First-principles data

## a-InGaZnO<sub>4</sub>, O atom (neighbours Ga at 1.87 Å (which has 4 O), Ga at 1.96 Å (5 O), Ga at 2.02 Å (6 O), In at 2.21 Å (6 O)), undefected host, quenched structure no. 4, broadening width 1 eV, energies corrected to reproduce the experimental peak in ZnO
r2SCAN with half a core hole results
remark: not checked against measurements; a learned potential made the glass
O K-edge σ<sub>abs</sub> at peak 1 of 3: 1.03 Mb
oxygen K-edge photoabsorption cross section at peak 2 of 3: 1.04 Mb
O K-edge absorption cross section at the 3rd of 3 peaks: 0.45 Mb